Simulation summary

According to hybrid DFT (HSE06), Rb2NaP(10-10) (space group P63/mmc, hexagonal) (13.7 Å film) has an ionization potential of 2.36 eV.

According to DFT (r2SCAN), MnPbTeO6(11-20) (space group P312, trigonal) (5.1 Å film) (remark: not the ground state; doubtful: the result may have an error that comes from the set-up or the analysis) has a largest single-site spin moment (m_max) of 2.382 μB.

According to hybrid DFT (HSE06), neutral interstitial C in Pd13Cu3 (space group Amm2, orthorhombic) (32-atom cell, Pd-rich) (remark: doubtful: it includes the strain energy of another functional's geometry) has a defect formation enthalpy ΔHf of 0.02 eV.

At the DFT-PBEsol level, a neutral vacancy on the Y sublattice in YScInAl (space group F-43m, cubic) (32-atom cell) shows a density of states N(E) averaged over approximately EF ± 0.4 eV of 0.610 states/eV per atom.

At the BEEF-vdW level, Fe-langasite Ba3Fe3Si2TaO14 (remark: not the ground state) shows a largest single-site spin moment (m_max) of 3.921 μB.

At the DFT-PBEsol level, BaPtZn (space group P63/mmc) shows a density of states N(E) averaged over approximately EF ± 0.4 eV of 0.434 states/eV per atom.

At the SevenNet-l3i5 (machine-learned potential) level, ordered Ba0.5Sr0.5O2 (space group Pmmm, orthorhombic) shows an E_mix (ref. SrO2 and BaO2, both Immm) of 33.77 meV/atom.

According to DFT-PBEsol, Al2ScCd (space group I4/mmm, tetragonal) has a volume per atom of 18.3 Å^3/atom.

According to rev-vdW-DF2, Mg4TeSeCl4 (space group C2/m, monoclinic) has a bulk modulus B0 of 28 GPa.

According to DFT (r2SCAN), a Se-for-Sb substitution in GaAl5As5Sb (space group P3m1, trigonal) (1 in 4) (remark: doubtful) has a substitutional energy of -0.58 eV.

At the MS-B86bl level, the (10-11) surface of Mg3Ga (space group R-3m) (10.4 Å film) (remark: doubtful: the cells may differ in a second way, such as a distortion that only some of them made, so their differences needn't come from the stated change) shows a workfunction of 3.63 eV.

According to SOGGA, Sc3Te4(110) (space group C2/m, monoclinic) (3.9 Å film) has a workfunction of 3.98 eV.